Q: What does PBEsol give for SbAl4PAs4 [R3m]?
A: The formation energy per atom is -0.24 eV atom⁻¹.

Q: What does PET-OMAD-S (machine-learned potential) give for Pb3Sn2S3Te2 [R3m]?
A: The formation energy per atom is -0.43 eV atom⁻¹.

Q: What does mBEEF give for W6S3O [Amm2] (remark: doubtful: it includes the strain energy of another functional's geometry)?
A: The formation energy per atom is -0.09 eV atom⁻¹.

Task: estimate the PBEsol+D3(BJ) result for GaAl2Sb3 [P3m1] (P3m1 order with 33% unlike pairs) (remark: doubtful: it includes the strain energy of another functional's geometry).
Answer: formation energy per atom -0.03 eV atom⁻¹

Q: What does PBEsol give for Al6C3N2 [R-3m]?
A: The formation energy per atom is -0.51 eV atom⁻¹.

Q: What does PBEsol give for Mg2Sc2Co [I4/mmm]?
A: The formation energy per atom is -0.19 eV atom⁻¹.

Q: What does vdW-DF-cx give for NbNiSi [Imm2] (remark: doubtful: it includes the strain energy of another functional's geometry)?
A: The formation energy per atom is -0.68 eV atom⁻¹.

Task: estimate the PET-OMat-S (machine-learned potential) result for Pd3AuSn6 [R-3m].
Answer: formation energy per atom -0.37 eV atom⁻¹